First-principles data

amorphous Ta2O5 with 4.7 OH per nm², C atom (in C3H7AlO; bonded to 3 H and C; 0.7 Å above the adsorbate-free surface's top heavy atom) of the adsorbed product of the step O-H* + O-AlMe(OiPr)* → (O)2Al(OiPr)* + CH4 (earlier: AlMe2(OiPr) monomer binds at O-H and loses Me as CH4), coverage 0.79 per nm² by HSE06 ΔSCF on r2SCAN+rVV10 geometries (remark: its lab check passed, but had no case like this; one small patch, and a learned potential made the glass; the surface is metastable, as it has a lower form; the product may have lower forms) => C 1s core ionization energy (relative to the vacuum level of the surface with no adsorbate, calibrated using one experimental peak) 289.30 eV
amorphous phase of In-Ga-Zn-O with 1:4:1 cation stoichiometry, Ga atom (with a share of the trapped electrons; neighbours O at 1.86, 1.94 and 2.00 Å; nearest metal Ga at 2.49 Å; 2.25 Å from the defect) at an O vacancy (charge 0; the missing O was bonded to 3 Ga; nearest metals Ga at 2.2 Å, Ga at 2.3 Å, Ga at 2.3 Å, Zn at 2.8 Å and Ga at 3.1 Å) by LAK ΔSCF on r2SCAN geometries (remark: not checked against measurements; a learned potential made the glass; includes a lasting rearrangement of the glass) => Ga 2p binding energy relative to the average for gallium in the defect-free film -0.37 eV
bare zinc-blende ZnS(110), etch step HCl(g) → Cl (on 1 Zn) + H (on 1 S), with the surface's Zn-S parted (HCl splitting its H-Cl bond, starting over Zn and S), supercell cross-section 1.22 nm² by r2SCAN+rVV10 (remark: charges from the smooth valence density) => QTAIM charge of the reacting Zn atom in the transition state 0.98 e, QTAIM charge of the reacting S atom in the transition state -0.83 e, QTAIM charge of the reacting Cl atom in the transition state -0.53 e, QTAIM charge of the reacting H atom in the transition state 0.29 e
As dangling bond with one As, one Ga and one In back-bond near the Al₂O₃/As-terminated In₀.₅Ga₀.₅As(001) interface, 1.3 Å into the In0.5Ga0.5As from interface 1, the upper As-terminated (001) face of In0.5Ga0.5As against Al2O3, total charge 0, reaction: among the atoms of As-H + HCl, a step that breaks As-H and As-H and forms H-H by HISS (remark: one path at one site in one model; a more direct path may be much lower; a lower spin state wasn't relaxed; not checked against measurements) => transition-state energy ETS referenced to the isolated neutral passivated dangling bond and HCl(g) 1.20 eV
Cu(100) with H at the transition state for inward diffusion, most weakly bound H adatom at a coverage of 15.4 atoms/nm² (9 per cell), the rest remaining adsorbed, between its most stable surface site and its most stable subsurface site within 2.15 Å of the surface by rev-vdW-DF2 (remark: the saddle leads to a state with another adatom moved) => height of H relative to the top atomic plane of the clean surface -0.65 angstrom, distance between H and the closest Cu atom 1.69 angstrom, shortest distance from this hydrogen atom to another hydrogen atom of the layer 2.44 angstrom, Bader effective charge of H -0.24 e
a single Cu adatom on Al(111) with Cu in a quarter of its top layer by transition-state theory on RPBE with r2SCAN+rVV10's prefactor (remark: not checked against measurements; the adatom is partly embedded, or the surface buckles under it; the added element's arrangement is assumed; the prefactor is assumed, and may be tenfold off) => site-exchange rate per path with a top-layer atom, 25 °C 8.6e+06 s⁻¹, site-exchange rate per path with a top-layer atom, 100 °C 1.2e+08 s⁻¹, site-exchange rate per path with a top-layer atom, 250 °C 2.5e+09 s⁻¹, site-exchange rate per path with a top-layer atom, 400 °C 1.3e+10 s⁻¹
hydroxylated α-cristobalite SiO₂(101) (single silanols, 4.9 OH/nm²), C atom (in C4H10GaO3; bonded to 3 H and C) of the adsorbed product of the step O-GaEt2* + O3 → O-GaEt(CH2CH2-OOOH)* (earlier: GaEt3 binds at O-H and loses Et as C2H6), 0.61 nm⁻² coverage by PBEsol ΔSCF on r2SCAN+rVV10 geometries (remark: not checked against measurements; the product may have lower forms) => C 1s XPS chemical shift vs. C bonded to 3 H and one C in gaseous TEGa -0.15 eV
a Ga vacancy with added 3 H near the interface of Al2O3 on GaN(0001), 3.4 Å into the GaN from interface 1, the Ga face, (0001), of GaN against Al2O3 by HISS (remark: one site in one model; the defect moves or rebonds away from this site; includes a wider rearrangement of the stack; not checked against measurements) => binding energy against dissociation into 3 free H atoms (positive = bound), with charge +2 conserved 11.53 eV, binding energy against dissociation into 3 free H atoms (positive = bound), with charge +1 conserved 14.04 eV, energy released on binding 3 free H atoms, EF = E_VBM of GaN 9.21 eV, binding energy of 3 H atoms with respect to free atoms, positive for bound, Fermi level at the middle of the GaN band gap 13.79 eV
transformation of CH₃C(O)OOH plus SiF(OH)(GeH₃)₂ into CH₃COOH plus SiF(OH)(GeH₃)(OGeH₃) under aqueous conditions, undissociated solutes at 1 mol L⁻¹ in pure water, no explicit solvent molecules by r2SCAN-D4/SMD//B3LYP-D4 (remark: checked against only a few measurements) => free-energy change ΔG from reactants to products at 25 °C -459.7 kJ mol⁻¹
2H-MoSe₂, Li substituting for Mo by hybrid DFT (HSE06) => nearest-neighbour Li–Se distance, charge state 0 2.54 angstrom, distance of the Li atom from the lattice site, charge 0 0.15 angstrom, nearest-neighbour Li–Se distance, charge state -1 2.56 angstrom, distance of the Li atom from the lattice site, charge -1 0.07 angstrom, nearest-neighbour Li–Se distance, charge state -2 2.56 angstrom, distance of the Li atom from the lattice site, charge -2 0.05 angstrom
Ge-doped GaP (F-43m, 3.9×10²⁰ cm⁻³, 1.56% of Ga sites substituted), periodic charge-neutral doping, pristine r2SCAN lattice constants, SOC not included by TASK on r2SCAN geometries (remark: not checked against measurements; its carriers are neither clearly free nor bound) => computed majority-spin in-gap impurity band centroid above the valence band edge 2.25 eV, computed low-energy edge of the spin-majority impurity band (IB) in the forbidden gap, measured from the VB top 1.97 eV, computed in-gap IB maximum, E_max − Ev (majority spin) 2.34 eV, fractional occupancy f of the majority-spin impurity band within the gap 55 %, dopant (Ge) contribution to the spin-majority defect band in the gap 24 %, percentage of the dopant-induced majority-spin band in the gap residing on the atoms next to germanium 35 %
zinc-blende SiGe, B substituting for Si adjacent to a Si monovacancy, chemically ordered alloy, total spin moment of 0 μ_B in the +1 charge state and 1 μ_B in the 0 charge state by HISS (remark: the same atoms are lower as another defect) => ΔQ (+1/0) 3.76 amu^½ Å, largest shift in atomic position between the relaxed +1 and 0 charge states 0.26 angstrom
gaseous AsFBr, name: bromofluoroarsenic by binary-encounter-Bethe (BEB) theory on G0W0 levels//ωB97X-D3(BJ) (remark: not checked against measurements) => energy of the electron-impact ionisation cross-section maximum 70 eV
N(CH₃)₃ surface species on a Ni₂Al₃(101̄1) slab with aluminum termination by detailed balance with unit sticking on rev-vdW-DF2 (remark: this method missed its lab check on binding energies) => log10 of the thermal desorption rate constant k_des in s⁻¹ at 200 °C 6.1, log10 of the thermal desorption rate constant k_des in s⁻¹ at 300 °C 7.9, log10 of the thermal desorption rate constant k_des in s⁻¹ at 400 °C 9.2
a P vacancy near the interface of Al2O3 on In-terminated InP(001), 2.0 Å into the InP from interface 1, the upper cation-terminated (001) face of InP against Al2O3, at a site bonded to 4 In by hybrid DFT (HSE06) (remark: one site in one model; includes a wider rearrangement of the stack; not converged with the cell's size; a charge may be bound only by the small cell; this method missed its lab check) => effective correlation energy U_eff at charge state 0 0.06 eV
inward migration of F at the Ni-terminated (100) surface of δ-Ni₂Si, b < a < c setting, 1.9 F/nm², from the most stable surface site to the most stable site within 2.15 Å of the surface by rev-vdW-DF2 (remark: not checked against measurements; the saddle leads to a state with a displaced host atom) => energy barrier for the entire pathway, neglecting zero-point vibrational energy 3.69 eV